First-principles data

Q: What does DFT (r2SCAN) give for ZrMnSi (Pnma) (spins ferromagnetic)?
A: The D(E) averaged from about 0.4 eV below to about 0.4 eV above EF is 0.521 states/eV per atom, the spin polarization ratio near the Fermi energy is -34.87 % and the largest local spin magnetic moment μ_spin is 3.101 μB.